DFT results

GeTiN₂O (space group #107); r2SCAN meta-GGA; crystal density 4.002 g/cm³; mean nearest-neighbour (NN) spacing 1.845 angstrom; cell length a 3.702 angstrom; unit-cell parameter c 9.963 angstrom; Ge-site bond length averaged over the 5 nearest neighbours 1.919 angstrom
Ge2S3 (space group C2/m); r2SCAN+rVV10; crystal density 4.170 g/cm³; mean nearest-neighbour (NN) spacing 2.459 angstrom; cell length a 6.154 angstrom; lattice constant b 3.553 angstrom; unit-cell parameter c 9.027 angstrom; interaxial angle β in the conventional cell 103.1 degrees
2H-gold, uniaxial strain ∥ [11-20]: +1%; r2SCAN meta-GGA; crystal density 18.57 g/cm³; mean nearest-neighbour (NN) spacing 2.883 angstrom; shortest bond length from Au to its first coordination sphere 2.883 angstrom; maximum first-shell Au–neighbour separation r_max 2.950 angstrom; vs experiment: unstrained Au (fcc, Fm-3m): density = 19.31 g/cm³
ScRb₂CsP₂O₈ (space group #164); HSE06 hybrid DFT; crystal density 4.080 g/cm³; mean nearest-neighbour (NN) spacing 1.894 angstrom; cell length a 5.537 angstrom; unit-cell parameter c 8.256 angstrom; Rb-site bond length averaged over the 7 nearest neighbours 2.929 angstrom
AgMgSrSi₂ (space group #119); r2SCAN meta-GGA; crystal density 4.354 g/cm³; mean nearest-neighbour (NN) spacing 2.683 angstrom; cell length a 4.376 angstrom; unit-cell parameter c 10.99 angstrom; Ag-site bond length averaged over the 4 nearest neighbours 2.692 angstrom
K₄SiGeAs₄ (space group #23); HSE06 hybrid DFT; crystal density 3.026 g/cm³; mean nearest-neighbour (NN) spacing 2.806 angstrom; cell length a 6.490 angstrom; lattice constant b 7.045 angstrom; unit-cell parameter c 13.36 angstrom; average distance from Si to its 4 nearest neighbors 2.385 angstrom
Al₅ZrTaTi (space group #123); r2SCAN meta-GGA; crystal density 5.642 g/cm³; mean nearest-neighbour (NN) spacing 2.823 angstrom; cell length a 3.992 angstrom; unit-cell parameter c 8.402 angstrom; Zr-site bond length averaged over the 12 nearest neighbours 2.893 angstrom
ReHf (space group #221); r2SCAN meta-GGA; crystal density 17.43 g/cm³; mean nearest-neighbour (NN) spacing 2.826 angstrom; cell length a 3.263 angstrom; Hf-site bond length averaged over the 8 nearest neighbours 2.826 angstrom